Computed values

Ba₂ScRuO₆ (space group Fm3̄m) / HSE06 (remark: not the ground state; doubtful) / theoretical bandgap: 1.91 eV
SrPH (space group R3m) / PBEsol / enthalpy of formation: -0.79 eV/atom
MgCdZn₂O₄ (space group I4̄2m) / SevenNet-l3i5 (machine-learned potential) / c44: 52.75 GPa / νH: 0.368 / polycrystalline longitudinal sound velocity: 5.580 km s⁻¹ / isotropic aggregate VS: 2.551 km s⁻¹ / Debye characteristic temperature from elastic data: 360.5 K
Na₃Ag₃Sb₂ (space group R3̄m), ε = +2% along [0001], all other strain components zero / HSE06 / lowest ω_opt(Γ) (< 0 if imaginary): 40.16 cm⁻¹
Sr₂ZnO₃ (space group Imm2), lattice fixed to that of Sr₂CdO₃ / r2SCAN / theoretical bandgap: 2.15 eV
VNbMoP₃ (space group R3) / PBEsol / c33: 430.5 GPa / c44: 194.0 GPa / νH: 0.240 / polycrystalline longitudinal sound velocity: 7.652 km s⁻¹ / isotropic aggregate VS: 4.477 km s⁻¹ / Debye characteristic temperature from elastic data: 609.6 K
K₄H₂O₂BrCl (space group Pm) / EV93 / theoretical min. direct gap: 4.403 eV
Pt₃Pd (space group I4/mmm), (001) plane strained biaxially by +1.5% / HSE06 / lowest ω_opt(Γ) (< 0 if imaginary): 60.37 cm⁻¹